First-principles data

DFT (PBEsol) gives atomic oxygen adsorbed on the (100) surface of copper in No. 225 (unreconstructed vicinal (9 -1 1) surface, steps along [011], terrace width 11.4 Å, one O per 7.6 Å of step length, O at a step site, bound to 2 step-edge and 2 terrace Cu atoms) (remark: not checked against measurements; sensitive to the k-mesh) an energy relative to its best terrace site of -0.01 eV.